DFT results

MnZn2S3 (Cc, no. 9); r²SCAN; energy separation to the next valence band of the same spin: 0.01 eV
Gd3O4Br (Cmcm, no. 63); r²SCAN; energy separation to the next valence band of the same spin: 0.02 eV
PuPa2K3Se6 (C2/m, no. 12); r2SCAN+rVV10; energy separation to the next valence band of the same spin: 0.00 eV
NiTeO4 (P2_1/c, no. 14); r2SCAN+U; energy separation to the next valence band of the same spin: 0.00 eV
ULi2I6 (P-31m, no. 162); r2SCAN+rVV10; energy separation to the next valence band of the same spin: 0.00 eV
PuPaLa2N6 (P2_1/c, no. 14); r²SCAN; energy separation to the next valence band of the same spin: 0.00 eV
Cr2FeCsO8 (C2/m, no. 12); r2SCAN+U; energy separation to the next valence band of the same spin: 0.09 eV
HfCrLiSe4 (P2/m, no. 10); r²SCAN; energy separation to the next valence band of the same spin: 0.01 eV